## α-Si3N4, Mn in an interstitial position (Mn(i))
r²SCAN results
Bader charge of the Mn atom in charge state -3: -0.08 e